r2SCAN+rVV10 predicts that the reaction Ge-H* + GaMe3 → Ge-GaMe2* + CH4 (ligand exchange on a hydrogen-ended surface) on H-passivated Ge(100)-(2×1), each dimer atom bonded to one H (surface supercell of 1.28 nm²) has a Ga-Ge bond length of the newly formed bond in the product of 2.45 Å.